Relaxed structures from a DFT study of an Al vacancy near the interface of pseudomorphic Al0.25Ga0.75N on GaN(0001)

They can include metastable forms and reference structures, such as a clean host or a free molecule. Learned potentials proposed many of the starting structures, and made any amorphous part.

A periodic cell (Al19Ga140N160, charge +4, net moment 1 μB), relaxed in r2SCAN:
319
Lattice="12.7344 0 0 0 11.0283 0 0 0 25.7721" pbc="T T T"
N 6.38 1.88 0.613
N 9.566 1.85 0.672
N 0.012 1.852 0.711
N 3.194 1.852 0.663
N 1.603 4.607 0.708
N 4.784 4.613 0.699
N 7.968 4.609 0.678
N 11.159 4.609 0.719
N 0.013 7.364 0.664
N 3.195 7.372 0.707
N 6.375 7.372 0.679
N 9.565 7.371 0.721
N 1.603 10.122 0.706
N 4.786 10.131 0.709
N 7.97 10.124 0.716
N 11.151 10.12 0.71
Ga 4.783 0.946 1.343
Ga 7.976 0.942 1.344
Ga 6.388 3.692 1.345
Ga 1.601 0.928 1.364
Ga 11.155 0.927 1.368
Ga 0.01 3.684 1.381
Ga 3.173 3.669 1.378
Ga 9.571 3.681 1.363
Ga 1.592 6.453 1.364
Ga 4.792 6.479 1.382
Ga 7.967 6.461 1.365
Ga 11.165 6.453 1.369
Ga 0.01 9.194 1.36
Ga 3.186 9.212 1.377
Ga 6.378 9.204 1.375
Ga 9.569 9.206 1.383
N 1.602 0.931 3.297
N 4.788 0.938 3.276
N 7.959 0.937 3.277
N 11.147 0.931 3.3
N 0.008 3.686 3.308
N 3.192 3.686 3.298
N 6.373 3.688 3.272
N 9.555 3.687 3.292
N 1.598 6.445 3.298
N 4.783 6.445 3.302
N 7.963 6.443 3.295
N 11.151 6.446 3.302
N 0.007 9.199 3.297
N 3.192 9.203 3.304
N 6.373 9.201 3.301
N 9.555 9.204 3.31
Ga 6.374 1.852 3.948
Ga 7.965 4.606 3.949
Ga 0.007 1.847 3.956
Ga 3.192 1.845 3.954
Ga 9.555 1.849 3.95
Ga 1.597 4.609 3.958
Ga 4.784 4.604 3.951
Ga 11.148 4.607 3.954
Ga 0.006 7.364 3.958
Ga 3.186 7.364 3.958
Ga 6.376 7.364 3.961
Ga 9.558 7.362 3.955
Ga 1.596 10.12 3.954
Ga 4.783 10.125 3.951
Ga 7.964 10.126 3.952
Ga 11.151 10.12 3.956
N 0.003 1.844 5.895
N 3.189 1.844 5.891
N 6.37 1.848 5.887
N 9.551 1.845 5.889
N 1.596 4.602 5.895
N 4.78 4.601 5.889
N 7.959 4.601 5.888
N 11.143 4.601 5.894
N 0.003 7.359 5.896
N 3.187 7.359 5.895
N 6.37 7.36 5.896
N 9.552 7.359 5.894
N 1.595 10.116 5.894
N 4.779 10.12 5.89
N 7.96 10.12 5.891
N 11.145 10.116 5.896
Ga 1.594 0.925 6.539
Ga 4.779 0.927 6.54
Ga 7.96 0.927 6.54
Ga 11.143 0.925 6.538
Ga 0.001 3.682 6.539
Ga 3.187 3.682 6.539
Ga 6.37 3.683 6.541
Ga 9.551 3.682 6.538
Ga 1.594 6.44 6.541
Ga 4.777 6.439 6.539
Ga 7.962 6.438 6.54
Ga 11.144 6.439 6.538
Ga 0.002 9.197 6.54
Ga 3.187 9.199 6.539
Ga 6.369 9.2 6.538
Ga 9.552 9.198 6.539
N 1.591 0.922 8.486
N 4.776 0.922 8.488
N 7.955 0.922 8.488
N 11.139 0.922 8.486
N 3.183 3.678 8.487
N 6.365 3.677 8.491
N 9.547 3.678 8.486
N 12.732 3.679 8.488
N 1.59 6.436 8.487
N 4.774 6.434 8.486
N 7.957 6.433 8.487
N 11.14 6.435 8.486
N 3.184 9.193 8.489
N 6.366 9.194 8.487
N 9.547 9.193 8.489
N 12.732 9.193 8.486
Ga 3.182 1.84 9.121
Ga 6.366 1.839 9.127
Ga 9.548 1.84 9.122
Ga 12.731 1.839 9.12
Ga 1.59 4.598 9.12
Ga 4.773 4.597 9.124
Ga 7.958 4.597 9.125
Ga 11.139 4.598 9.121
Ga 3.182 7.353 9.12
Ga 6.366 7.354 9.118
Ga 9.549 7.353 9.121
Ga 12.731 7.354 9.119
Ga 1.588 10.112 9.12
Ga 4.775 10.113 9.123
Ga 7.956 10.113 9.124
Ga 11.141 10.112 9.121
N 3.18 1.835 11.078
N 6.362 1.833 11.089
N 9.543 1.835 11.079
N 12.727 1.833 11.077
N 1.587 4.594 11.077
N 4.769 4.594 11.085
N 7.954 4.593 11.085
N 11.133 4.595 11.078
N 3.178 7.347 11.077
N 6.362 7.35 11.073
N 9.545 7.347 11.079
N 12.727 7.349 11.073
N 1.583 10.108 11.076
N 4.773 10.109 11.084
N 7.952 10.11 11.085
N 11.138 10.108 11.079
Ga 1.584 0.916 11.701
Ga 4.768 0.917 11.709
Ga 7.955 0.917 11.712
Ga 11.136 0.916 11.705
Ga 3.175 3.673 11.702
Ga 6.361 3.674 11.701
Ga 9.546 3.673 11.706
Ga 12.726 3.674 11.693
Ga 1.582 6.432 11.702
Ga 4.771 6.434 11.704
Ga 7.952 6.433 11.705
Ga 11.137 6.431 11.707
Ga 3.175 9.187 11.69
Ga 6.362 9.184 11.704
Ga 9.547 9.185 11.695
Ga 12.727 9.185 11.704
N 3.171 9.183 13.647
N 1.609 0.929 13.67
N 4.738 0.93 13.693
N 7.979 0.93 13.697
N 11.101 0.928 13.676
N 3.17 3.636 13.673
N 9.542 3.635 13.677
N 6.357 3.668 13.672
N 12.72 3.67 13.65
N 1.549 6.446 13.671
N 4.798 6.448 13.676
N 7.92 6.444 13.676
N 11.162 6.444 13.678
N 6.36 9.143 13.678
N 12.723 9.148 13.673
N 9.543 9.179 13.654
Al 3.163 1.834 14.247
Ga 6.358 1.831 14.272
Al 9.55 1.836 14.258
Ga 12.723 1.832 14.266
Ga 1.575 4.592 14.264
Ga 4.755 4.595 14.26
Ga 7.958 4.594 14.266
Ga 11.132 4.59 14.274
Ga 3.169 7.345 14.264
Al 6.361 7.34 14.263
Ga 9.541 7.341 14.277
Al 12.723 7.346 14.26
Ga 1.579 10.102 14.266
Ga 4.764 10.089 14.258
Ga 7.953 10.09 14.263
Ga 11.134 10.1 14.271
N 3.157 1.831 16.157
N 9.551 1.838 16.174
N 12.72 1.865 16.24
N 1.539 4.57 16.236
N 4.78 4.578 16.239
N 7.921 4.572 16.248
N 6.365 7.336 16.178
N 12.719 7.342 16.166
N 3.165 7.378 16.237
N 1.608 10.082 16.239
N 4.732 10.063 16.24
N 7.983 10.067 16.247
N 11.098 10.079 16.246
N 6.354 1.862 16.316
N 11.153 4.566 16.252
N 9.534 7.369 16.257
Ga 1.571 0.907 16.816
Ga 4.71 0.883 16.757
Ga 7.998 0.885 16.767
Ga 11.137 0.905 16.821
Ga 3.154 3.665 16.802
Al 6.348 3.711 16.774
Ga 9.538 3.668 16.834
Al 12.717 3.667 16.819
Ga 1.568 6.427 16.819
Ga 4.761 6.441 16.812
Ga 7.946 6.42 16.845
Ga 11.139 6.426 16.827
Al 3.159 9.173 16.816
Ga 6.358 9.163 16.821
Al 9.549 9.167 16.828
Ga 12.723 9.171 16.822
N 6.334 3.683 18.727
N 12.711 3.665 18.726
N 3.168 9.181 18.725
N 9.538 9.164 18.738
N 1.61 0.927 18.793
N 4.709 0.909 18.797
N 7.993 0.915 18.812
N 11.095 0.922 18.798
N 3.155 3.623 18.777
N 9.515 3.63 18.837
N 1.544 6.442 18.794
N 11.163 6.441 18.803
N 4.796 6.453 18.788
N 6.36 9.132 18.806
N 12.724 9.141 18.796
Ga 6.347 1.816 18.912
N 7.908 6.397 18.854
Ga 4.734 4.594 19.328
Al 3.152 1.837 19.359
Al 9.557 1.829 19.379
Ga 12.721 1.836 19.367
Ga 7.911 4.54 19.417
Ga 1.56 4.588 19.372
Ga 11.137 4.59 19.378
Ga 3.161 7.347 19.372
Al 6.354 7.329 19.396
Ga 9.542 7.327 19.393
Al 12.723 7.343 19.387
Ga 1.578 10.097 19.377
Ga 4.756 10.068 19.359
Ga 7.957 10.069 19.369
Ga 11.133 10.087 19.38
N 3.164 1.85 21.268
N 9.58 1.836 21.284
N 12.729 1.882 21.343
N 1.53 4.576 21.346
N 4.546 4.723 21.256
N 6.366 7.346 21.304
N 12.724 7.346 21.287
N 3.162 7.393 21.347
N 4.742 10.067 21.342
N 11.167 4.576 21.353
N 9.53 7.34 21.367
N 1.618 10.094 21.352
N 7.993 10.061 21.35
N 11.104 10.072 21.354
N 7.827 4.472 21.534
Ga 4.449 0.749 22.047
Ga 1.54 0.909 21.963
Ga 11.202 0.886 21.969
Ga 9.664 3.622 22.022
Ga 3.121 3.663 21.968
Al 12.73 3.675 21.961
Ga 1.568 6.433 21.957
Ga 11.156 6.433 21.976
Ga 4.765 6.494 21.969
Ga 7.93 6.475 22.035
Al 9.582 9.132 21.967
Ga 0 9.167 21.965
Al 3.142 9.161 21.958
Ga 6.367 9.175 21.986
Ga 8.289 0.741 22.065
N 6.98 3.56 22.168
N 6.8 3.623 23.428
N 0.016 3.677 23.85
N 3.196 9.219 23.846
N 8.032 0.928 23.915
N 11.127 0.944 23.914
N 1.646 0.956 23.909
N 4.754 0.965 23.888
N 3.191 3.642 23.91
N 9.617 3.638 23.937
N 1.569 6.464 23.915
N 4.825 6.482 23.916
N 11.194 6.463 23.925
N 0.014 9.162 23.916
N 6.375 9.16 23.926
N 9.567 9.204 23.851
N 7.948 6.509 23.956
Ga 6.399 1.8 24.463
Ga 8.107 4.694 24.55
Ga 1.594 10.124 24.546
Ga 11.16 10.114 24.549
Al 9.605 1.85 24.583
Ga 0.014 1.851 24.552
Al 3.173 1.859 24.571
Ga 1.549 4.618 24.552
Ga 11.203 4.62 24.566
Ga 4.527 4.765 24.623
Al 0.011 7.371 24.552
Ga 3.153 7.41 24.552
Al 6.382 7.373 24.582
Ga 9.598 7.392 24.567
Ga 4.784 10.085 24.567
Ga 7.983 10.068 24.574

A periodic cell (Al19Ga140N160, net moment 1 μB), relaxed in r2SCAN:
319
Lattice="12.7344 0 0 0 11.0283 0 0 0 25.7721" pbc="T T T"
N -0.001 1.841 0.717
N 3.181 1.838 0.675
N 6.366 1.829 0.724
N 9.551 1.838 0.675
N 1.587 4.595 0.715
N 4.766 4.601 0.723
N 7.966 4.601 0.723
N 11.145 4.595 0.715
N -0.001 7.353 0.668
N 3.18 7.356 0.715
N 6.366 7.354 0.673
N 9.552 7.356 0.715
N 1.591 10.109 0.716
N 4.771 10.107 0.716
N 7.961 10.107 0.716
N 11.141 10.109 0.716
Ga 1.593 0.921 1.343
Ga 4.764 0.918 1.346
Ga 7.968 0.918 1.346
Ga 11.138 0.921 1.343
Ga 3.176 3.669 1.345
Ga 6.366 3.677 1.342
Ga 9.556 3.669 1.346
Ga 1.584 6.437 1.341
Ga 4.777 6.444 1.345
Ga 7.954 6.444 1.345
Ga 11.148 6.437 1.341
Ga -0.001 9.184 1.341
Ga 6.366 9.187 1.343
Ga -0.001 3.676 1.354
Ga 3.18 9.191 1.353
Ga 9.552 9.191 1.354
N 1.592 0.92 3.298
N 4.771 0.92 3.299
N 7.961 0.92 3.299
N 11.14 0.92 3.298
N 3.181 3.674 3.299
N 6.366 3.677 3.297
N 9.551 3.674 3.299
N 12.733 3.676 3.305
N 1.588 6.435 3.296
N 4.776 6.436 3.298
N 7.956 6.436 3.298
N 11.143 6.435 3.296
N 3.182 9.191 3.304
N 6.366 9.19 3.297
N 9.55 9.191 3.304
N 12.733 9.188 3.296
Ga -0.001 1.838 3.936
Ga 3.181 1.838 3.94
Ga 6.366 1.839 3.932
Ga 9.551 1.838 3.94
Ga 1.591 4.597 3.936
Ga 4.774 4.596 3.932
Ga 7.958 4.596 3.932
Ga 11.141 4.597 3.936
Ga -0.001 7.353 3.938
Ga 3.181 7.352 3.935
Ga 6.366 7.354 3.939
Ga 9.551 7.352 3.935
Ga 1.589 10.11 3.935
Ga 4.774 10.109 3.936
Ga 7.957 10.109 3.936
Ga 11.143 10.11 3.935
N -0.001 1.838 5.889
N 3.182 1.839 5.891
N 6.366 1.839 5.887
N 9.55 1.839 5.891
N 1.591 4.596 5.889
N 4.774 4.596 5.887
N 7.958 4.596 5.887
N 11.141 4.596 5.889
N -0.001 7.353 5.89
N 3.182 7.353 5.889
N 6.366 7.353 5.891
N 9.55 7.353 5.889
N 1.59 10.11 5.889
N 4.774 10.11 5.889
N 7.958 10.11 5.889
N 11.142 10.11 5.889
Ga 1.59 0.919 6.527
Ga 4.775 0.92 6.526
Ga 7.957 0.92 6.526
Ga 11.142 0.919 6.527
Ga 3.183 3.678 6.526
Ga 6.366 3.677 6.525
Ga 9.549 3.678 6.526
Ga 12.733 3.677 6.527
Ga 1.591 6.434 6.527
Ga 4.774 6.433 6.526
Ga 7.958 6.433 6.526
Ga 11.141 6.434 6.527
Ga -0.001 9.191 6.527
Ga 3.182 9.191 6.526
Ga 6.366 9.191 6.527
Ga 9.55 9.191 6.527
N 1.59 0.919 8.479
N 4.774 0.92 8.479
N 7.957 0.92 8.479
N 11.141 0.919 8.479
N 3.182 3.677 8.479
N 6.366 3.677 8.48
N 9.549 3.677 8.479
N 12.733 3.677 8.482
N 1.59 6.434 8.479
N 4.774 6.434 8.479
N 7.958 6.434 8.479
N 11.141 6.434 8.479
N 3.182 9.191 8.481
N 6.366 9.191 8.479
N 9.55 9.191 8.482
N 12.733 9.191 8.479
Ga 3.182 1.839 9.115
Ga 6.366 1.838 9.117
Ga 9.55 1.839 9.115
Ga 12.733 1.837 9.117
Ga 1.592 4.596 9.117
Ga 4.773 4.596 9.117
Ga 7.959 4.596 9.117
Ga 11.14 4.596 9.117
Ga -0.001 7.353 9.116
Ga 3.182 7.352 9.117
Ga 6.366 7.353 9.115
Ga 9.55 7.352 9.117
Ga 1.589 10.11 9.118
Ga 4.775 10.111 9.117
Ga 7.957 10.111 9.117
Ga 11.143 10.11 9.118
N -0.001 1.836 11.071
N 3.182 1.839 11.066
N 6.366 1.836 11.071
N 9.55 1.839 11.066
N 1.593 4.597 11.071
N 4.772 4.597 11.071
N 7.96 4.597 11.071
N 11.139 4.597 11.071
N -0.001 7.353 11.067
N 3.182 7.35 11.071
N 6.366 7.353 11.066
N 9.55 7.35 11.071
N 1.588 10.111 11.072
N 4.776 10.111 11.071
N 7.956 10.111 11.071
N 11.144 10.111 11.072
Ga 1.592 0.92 11.711
Ga 4.772 0.92 11.71
Ga 7.959 0.92 11.71
Ga 11.14 0.92 11.711
Ga 3.182 3.675 11.71
Ga 6.366 3.677 11.699
Ga 9.55 3.675 11.71
Ga 12.733 3.677 11.7
Ga 1.589 6.435 11.711
Ga 4.775 6.435 11.71
Ga 7.956 6.435 11.71
Ga 11.143 6.435 11.711
Ga 3.182 9.191 11.7
Ga 6.366 9.189 11.71
Ga 9.55 9.191 11.7
Ga 12.733 9.189 11.712
N 6.366 3.677 13.645
N 12.733 3.676 13.645
N 3.182 9.191 13.645
N 9.55 9.191 13.645
N 1.621 0.937 13.668
N 4.743 0.937 13.668
N 7.989 0.937 13.668
N 11.111 0.937 13.668
N 3.182 3.641 13.668
N 9.55 3.641 13.668
N 1.559 6.452 13.669
N 4.805 6.452 13.668
N 7.927 6.452 13.668
N 11.173 6.452 13.669
N 6.366 9.156 13.667
N 12.733 9.155 13.671
Ga -0.001 1.839 14.287
Al 3.182 1.838 14.271
Ga 6.366 1.839 14.285
Al 9.55 1.838 14.271
Ga 1.59 4.596 14.286
Ga 4.774 4.596 14.285
Ga 7.957 4.596 14.285
Ga 11.142 4.596 14.286
Al -0.001 7.352 14.276
Ga 3.182 7.353 14.287
Al 6.366 7.354 14.271
Ga 9.55 7.354 14.286
Ga 1.591 10.11 14.287
Ga 4.774 10.109 14.286
Ga 7.958 10.109 14.286
Ga 11.141 10.11 14.287
N 3.18 1.838 16.162
N 9.552 1.838 16.162
N -0.001 1.874 16.242
N 6.366 1.874 16.24
N 1.559 4.578 16.241
N 4.805 4.579 16.24
N 7.927 4.579 16.24
N 11.173 4.578 16.241
N -0.001 7.352 16.169
N 3.181 7.389 16.241
N 6.366 7.356 16.162
N 9.551 7.389 16.241
N 1.621 10.092 16.243
N 4.743 10.091 16.24
N 7.989 10.091 16.24
N 11.111 10.091 16.243
Ga 1.597 0.923 16.847
Ga 4.765 0.923 16.842
Ga 7.966 0.923 16.842
Ga 11.135 0.923 16.847
Al -0.001 3.677 16.843
Ga 3.181 3.668 16.843
Al 6.365 3.677 16.836
Ga 9.551 3.668 16.843
Ga 1.585 6.436 16.849
Ga 4.781 6.44 16.844
Ga 7.95 6.44 16.843
Ga 11.147 6.437 16.849
Al 3.182 9.191 16.844
Ga 6.366 9.185 16.848
Al 9.549 9.191 16.844
Ga 12.733 9.183 16.848
N 6.365 3.678 18.732
N 12.733 3.676 18.734
N 3.182 9.191 18.735
N 9.549 9.191 18.735
N 1.622 0.937 18.804
N 4.735 0.94 18.793
N 7.997 0.941 18.793
N 11.11 0.937 18.804
N 3.18 3.633 18.794
N 9.551 3.633 18.793
N 1.559 6.45 18.806
N 4.811 6.459 18.794
N 7.921 6.459 18.794
N 11.172 6.451 18.806
N 12.733 9.15 18.805
N 6.366 9.159 18.806
Ga -0.001 1.845 19.408
Al 3.182 1.839 19.404
Al 9.55 1.839 19.404
Ga 6.366 1.855 19.399
Ga 1.589 4.588 19.41
Ga 4.787 4.59 19.405
Ga 7.944 4.59 19.401
Ga 11.143 4.589 19.409
Al -0.001 7.349 19.409
Ga 3.186 7.357 19.41
Al 6.366 7.357 19.405
Ga 9.545 7.358 19.41
Ga 1.596 10.105 19.408
Ga 4.767 10.113 19.41
Ga 7.964 10.113 19.409
Ga 11.136 10.105 19.408
N 6.367 1.654 21.299
N 3.172 1.833 21.298
N 9.561 1.833 21.298
N 4.623 4.685 21.303
N 8.117 4.689 21.3
N 6.366 7.367 21.298
N 12.733 7.35 21.299
N -0.001 1.874 21.368
N 1.545 4.573 21.368
N 11.188 4.573 21.368
N 3.172 7.402 21.369
N 9.559 7.404 21.369
N 1.618 10.092 21.368
N 4.729 10.081 21.369
N 8.002 10.082 21.369
N 11.114 10.091 21.368
Ga 1.591 0.92 21.973
Ga 4.743 0.921 21.981
Ga 7.99 0.922 21.982
Ga 11.142 0.919 21.973
Al 0 3.67 21.974
Ga 3.173 3.653 21.98
Ga 9.563 3.651 21.981
Ga 1.586 6.432 21.968
Ga 11.147 6.433 21.968
Ga 4.788 6.458 21.979
Ga 7.943 6.463 21.98
Ga -0.001 9.179 21.971
Al 3.172 9.193 21.974
Ga 6.365 9.196 21.969
Al 9.559 9.194 21.974
N 1.625 0.94 23.932
N 4.73 0.933 23.935
N 8.002 0.933 23.936
N 11.107 0.94 23.932
N 3.172 3.632 23.935
N 9.559 3.632 23.935
N 12.733 3.672 23.869
N 1.555 6.452 23.929
N 4.806 6.467 23.934
N 7.925 6.467 23.934
N 11.177 6.452 23.929
N 12.733 9.15 23.931
N 3.176 9.193 23.869
N 6.366 9.153 23.931
N 9.555 9.193 23.869
N 6.366 3.677 24.161
Ga -0.001 1.841 24.536
Ga 6.366 1.786 24.536
Ga 1.579 4.594 24.534
Ga 4.729 4.623 24.534
Ga 8.003 4.623 24.535
Ga 11.154 4.594 24.535
Al -0.001 7.352 24.54
Ga 3.174 7.363 24.534
Al 6.366 7.357 24.548
Ga 9.558 7.363 24.534
Ga 1.591 10.109 24.535
Ga 4.766 10.099 24.535
Ga 7.966 10.099 24.535
Ga 11.141 10.109 24.535
Al 3.179 1.837 24.55
Al 9.553 1.837 24.551

A periodic cell (Al19Ga140N160, charge +2, net moment 1 μB), relaxed in r2SCAN:
319
Lattice="12.7344 0 0 0 11.0283 0 0 0 25.7721" pbc="T T T"
N 6.394 1.864 0.642
N 4.833 4.591 0.611
N 0.023 1.847 0.714
N 3.208 1.845 0.653
N 9.578 1.843 0.684
N 1.622 4.603 0.699
N 7.989 4.604 0.703
N 11.176 4.605 0.726
N 0.022 7.361 0.664
N 3.207 7.362 0.698
N 6.388 7.367 0.67
N 9.575 7.366 0.723
N 1.613 10.117 0.708
N 4.795 10.125 0.709
N 7.979 10.117 0.722
N 11.16 10.116 0.715
Ga 1.62 0.928 1.348
Ga 4.796 0.941 1.33
Ga 7.982 0.936 1.341
Ga 3.225 3.687 1.311
Ga 6.394 3.69 1.337
Ga 1.609 6.445 1.34
Ga 4.803 6.432 1.315
Ga 0.021 9.19 1.349
Ga 11.167 0.924 1.36
Ga 0.035 3.684 1.363
Ga 9.585 3.68 1.358
Ga 11.175 6.448 1.357
Ga 7.974 6.452 1.35
Ga 3.2 9.196 1.356
Ga 6.383 9.192 1.358
Ga 9.575 9.2 1.373
N 1.613 0.927 3.291
N 4.796 0.931 3.275
N 7.971 0.93 3.284
N 11.158 0.926 3.301
N 0.021 3.682 3.303
N 3.21 3.685 3.264
N 6.385 3.682 3.278
N 9.569 3.681 3.298
N 1.607 6.441 3.287
N 4.793 6.432 3.268
N 7.973 6.44 3.293
N 11.161 6.442 3.3
N 0.016 9.195 3.295
N 3.201 9.197 3.296
N 6.38 9.195 3.297
N 9.565 9.199 3.309
Ga 0.019 1.844 3.942
Ga 6.383 1.847 3.936
Ga 9.565 1.844 3.943
Ga 3.204 1.85 3.928
Ga 1.617 4.602 3.929
Ga 4.793 4.601 3.93
Ga 7.975 4.601 3.937
Ga 11.162 4.603 3.942
Ga 0.018 7.359 3.943
Ga 3.202 7.354 3.928
Ga 6.378 7.354 3.936
Ga 9.566 7.357 3.943
Ga 1.608 10.116 3.938
Ga 4.79 10.12 3.935
Ga 7.971 10.119 3.941
Ga 11.161 10.115 3.946
N 0.01 1.841 5.889
N 3.195 1.844 5.879
N 6.376 1.844 5.884
N 9.558 1.841 5.889
N 1.605 4.598 5.88
N 4.786 4.598 5.879
N 7.967 4.598 5.885
N 11.152 4.599 5.89
N 0.01 7.356 5.89
N 3.195 7.355 5.879
N 6.374 7.356 5.884
N 9.558 7.356 5.891
N 1.601 10.114 5.887
N 4.784 10.117 5.883
N 7.966 10.116 5.888
N 11.152 10.113 5.893
Ga 1.602 0.923 6.525
Ga 4.784 0.925 6.526
Ga 7.966 0.924 6.531
Ga 11.151 0.923 6.53
Ga 0.011 3.681 6.526
Ga 3.194 3.68 6.525
Ga 6.375 3.68 6.528
Ga 9.559 3.68 6.529
Ga 1.603 6.436 6.523
Ga 4.783 6.436 6.525
Ga 7.966 6.436 6.527
Ga 11.151 6.437 6.529
Ga 0.009 9.194 6.529
Ga 3.193 9.193 6.524
Ga 6.374 9.195 6.526
Ga 9.557 9.194 6.531
N 1.594 0.921 8.478
N 4.777 0.921 8.479
N 7.958 0.921 8.483
N 11.142 0.921 8.482
N 0.001 3.678 8.48
N 3.186 3.678 8.478
N 6.368 3.677 8.483
N 9.55 3.677 8.482
N 1.593 6.434 8.476
N 4.776 6.433 8.477
N 7.959 6.433 8.48
N 11.143 6.435 8.48
N 0 9.192 8.481
N 3.186 9.191 8.479
N 6.368 9.192 8.479
N 9.55 9.192 8.485
Ga 0 1.839 9.114
Ga 3.185 1.839 9.113
Ga 6.367 1.838 9.119
Ga 9.55 1.839 9.117
Ga 1.593 4.597 9.113
Ga 4.775 4.597 9.117
Ga 7.96 4.597 9.118
Ga 11.142 4.597 9.116
Ga 0 7.353 9.113
Ga 3.184 7.352 9.113
Ga 6.367 7.353 9.112
Ga 9.551 7.352 9.117
Ga 1.591 10.111 9.113
Ga 4.777 10.111 9.115
Ga 7.958 10.111 9.119
Ga 11.144 10.111 9.117
N 3.178 1.836 11.07
N 6.361 1.834 11.081
N 9.542 1.836 11.075
N 12.726 1.835 11.073
N 1.585 4.595 11.071
N 4.768 4.595 11.076
N 7.953 4.595 11.078
N 11.132 4.596 11.074
N 3.177 7.348 11.07
N 9.543 7.348 11.075
N 6.361 7.351 11.067
N 12.726 7.35 11.068
N 1.581 10.109 11.071
N 4.772 10.11 11.076
N 7.95 10.111 11.081
N 11.137 10.109 11.076
Ga 1.583 0.918 11.701
Ga 4.767 0.918 11.708
Ga 7.953 0.919 11.713
Ga 11.133 0.917 11.708
Ga 3.173 3.675 11.702
Ga 6.359 3.675 11.7
Ga 9.544 3.674 11.708
Ga 12.724 3.675 11.695
Ga 1.581 6.433 11.703
Ga 4.769 6.435 11.704
Ga 7.95 6.433 11.707
Ga 11.135 6.432 11.709
Ga 3.174 9.188 11.69
Ga 6.36 9.185 11.705
Ga 9.545 9.186 11.698
Ga 12.726 9.186 11.705
N 12.714 3.673 13.648
N 3.167 9.187 13.643
N 1.604 0.933 13.666
N 4.733 0.933 13.685
N 7.974 0.934 13.692
N 11.095 0.932 13.676
N 3.165 3.639 13.666
N 9.535 3.638 13.675
N 6.352 3.672 13.662
N 1.543 6.449 13.667
N 7.915 6.446 13.673
N 11.155 6.446 13.677
N 4.793 6.452 13.67
N 6.355 9.146 13.675
N 9.537 9.181 13.654
N 12.718 9.15 13.671
Al 3.159 1.838 14.254
Ga 6.351 1.837 14.282
Al 9.542 1.84 14.269
Ga 12.718 1.836 14.275
Ga 1.571 4.594 14.274
Ga 4.751 4.598 14.269
Ga 7.949 4.596 14.277
Ga 11.125 4.592 14.286
Ga 3.165 7.348 14.273
Al 6.356 7.343 14.272
Ga 9.534 7.343 14.289
Al 12.717 7.348 14.268
Ga 1.574 10.105 14.273
Ga 4.759 10.094 14.266
Ga 7.947 10.096 14.274
Ga 11.128 10.103 14.281
N 3.151 1.835 16.155
N 9.539 1.844 16.179
N 12.711 1.87 16.241
N 1.531 4.573 16.234
N 4.773 4.582 16.231
N 7.909 4.575 16.247
N 6.358 7.34 16.177
N 12.709 7.345 16.168
N 3.158 7.382 16.234
N 1.6 10.086 16.238
N 4.724 10.07 16.238
N 7.974 10.076 16.249
N 11.088 10.083 16.249
N 6.345 1.871 16.299
N 11.141 4.57 16.255
N 9.523 7.373 16.262
Ga 1.566 0.914 16.829
Ga 4.707 0.893 16.775
Ga 7.98 0.897 16.789
Ga 11.126 0.912 16.837
Ga 3.151 3.672 16.828
Al 6.335 3.718 16.803
Al 12.708 3.673 16.834
Ga 1.562 6.43 16.835
Ga 4.753 6.441 16.838
Ga 11.129 6.43 16.846
Al 3.152 9.177 16.828
Ga 6.349 9.166 16.836
Al 9.536 9.171 16.844
Ga 12.715 9.174 16.836
Ga 9.52 3.676 16.863
Ga 7.933 6.419 16.87
N 6.315 3.692 18.732
N 12.695 3.672 18.73
N 3.158 9.19 18.725
N 9.523 9.169 18.748
N 1.598 0.932 18.794
N 4.702 0.916 18.797
N 7.976 0.927 18.819
N 11.082 0.927 18.804
N 3.143 3.627 18.775
N 1.533 6.447 18.796
N 11.148 6.445 18.812
N 4.787 6.463 18.784
N 6.351 9.142 18.808
N 12.713 9.145 18.801
N 9.493 3.639 18.852
N 7.894 6.395 18.864
Ga 6.331 1.839 18.964
Al 3.143 1.85 19.374
Al 9.544 1.839 19.401
Ga 12.711 1.844 19.385
Ga 1.556 4.589 19.399
Ga 4.709 4.61 19.449
Ga 11.121 4.591 19.408
Ga 3.158 7.349 19.397
Al 6.337 7.333 19.413
Ga 9.522 7.327 19.419
Al 12.713 7.345 19.402
Ga 1.572 10.102 19.395
Ga 4.745 10.076 19.377
Ga 7.943 10.081 19.395
Ga 11.12 10.091 19.399
Ga 7.872 4.535 19.488
N 9.575 1.84 21.295
N 3.152 1.855 21.268
N 4.631 4.68 21.309
N 12.708 7.35 21.294
N 3.142 7.425 21.349
N 6.35 7.364 21.303
N 12.715 1.885 21.352
N 1.501 4.576 21.352
N 11.143 4.575 21.371
N 9.501 7.341 21.384
N 1.605 10.107 21.361
N 4.735 10.09 21.35
N 7.975 10.096 21.366
N 11.091 10.073 21.364
N 7.816 4.447 21.597
Ga 3.175 3.719 21.942
Ga 4.742 6.43 21.939
Ga 1.542 0.928 21.968
Ga 11.182 0.893 21.98
Ga 9.598 3.642 22.035
Al 12.718 3.684 21.974
Ga 1.572 6.431 21.953
Ga 7.882 6.434 22.038
Ga 11.139 6.433 21.984
Al 9.556 9.143 21.978
Al 3.137 9.172 21.968
Ga 6.353 9.173 21.991
Ga 12.727 9.169 21.971
Ga 4.457 0.785 22.056
Ga 8.231 0.806 22.077
N 6.905 3.497 22.233
N 6.593 3.698 23.624
N 8.039 0.934 23.939
N 11.133 0.94 23.926
N 1.651 0.952 23.916
N 4.774 0.969 23.9
N 3.216 3.643 23.9
N 0.03 3.68 23.863
N 1.574 6.463 23.913
N 4.833 6.485 23.902
N 11.195 6.462 23.934
N 0.016 9.158 23.923
N 3.201 9.214 23.855
N 6.381 9.165 23.931
N 9.565 9.2 23.862
N 9.618 3.635 23.962
N 7.948 6.487 23.966
Ga 4.81 4.625 24.407
Ga 0.025 1.856 24.547
Ga 6.419 1.867 24.474
Ga 1.617 4.609 24.527
Al 0.023 7.36 24.544
Ga 3.195 7.365 24.526
Ga 1.607 10.117 24.54
Ga 11.161 10.109 24.547
Al 3.188 1.875 24.55
Al 9.609 1.853 24.586
Ga 8.068 4.646 24.554
Ga 11.206 4.61 24.562
Al 6.376 7.364 24.56
Ga 9.586 7.375 24.558
Ga 4.79 10.096 24.557
Ga 7.981 10.08 24.57
